HoOCl (holmium oxychloride) (space group No. 129) by r2SCAN -> hole effective mass mh* in the (001) plane 1.3 m_e, hole effective mass along the c axis 2.9 m_e
Sc12Ni5Ga (space group No. 71) by r2SCAN -> average Bader volume of Sc 15.0 Å³, average Bader volume of Ni 25.9 Å³, average Bader volume of Ga 37.0 Å³